With r2SCAN+rVV10, we obtain for Mg on 1L 1T-SnS2 (one adsorbed atom) a nearest-neighbour distance to S at the saddle point for the most facile hop of 2.33 Å, a Δz from the clean surface's topmost atom, at the saddle point of the hop with the lowest activation energy of 0.67 Å, a Bader charge at the saddle point for the most favorable hop of 1.66 e and an absolute value of the Hirshfeld-projected spin moment on the adatom, easiest-hop TS of 0.00 μ_B.
Calculations on S on 1L 1T-HfS2 (one adsorbed atom) with r2SCAN+rVV10 yield a nearest-neighbour distance to S at the saddle point for the most facile hop of 2.31 Å, a Δz from the clean surface's topmost atom, at the saddle point of the hop with the lowest activation energy of 0.97 Å, a Bader charge at the saddle point for the most favorable hop of -0.30 e and an absolute value of the Hirshfeld-projected spin moment on the adatom, easiest-hop TS of 0.00 μ_B.
Calculations on Ir on 1L 1T-ZrS2 (one adsorbed atom) with r2SCAN+rVV10 yield a shortest interatomic distance to S at the equilibrium adsorption site (lowest in energy) of 2.28 Å, a z_ad − z_top(clean) at the lowest-energy site of 0.48 Å, a net Bader charge at the lowest-energy adsorption site of -0.07 e and a size of the adatom's Hirshfeld spin moment at its lowest-energy binding site of 0.58 μ_B.
Calculations on Ir₁ on 1.5% biaxially strained (tensile) monolayer MoS2 with r2SCAN+rVV10 yield a nearest-neighbour distance to S at the saddle point for the most facile hop of 2.18 Å, a Δz from the clean surface's topmost atom, at the saddle point of the hop with the lowest activation energy of 1.04 Å, a Bader charge at the saddle point for the most favorable hop of 0.20 e and an absolute value of the Hirshfeld-projected spin moment on the adatom, easiest-hop TS of 0.55 μ_B.
With r2SCAN+rVV10, we obtain for a single Cl adatom on monolayer WS2 a shortest interatomic distance to S at the equilibrium adsorption site (lowest in energy) of 2.46 Å, a z_ad − z_top(clean) at the lowest-energy site of 2.41 Å, a net Bader charge at the lowest-energy adsorption site of -0.32 e and a size of the adatom's Hirshfeld spin moment at its lowest-energy binding site of 0.52 μ_B.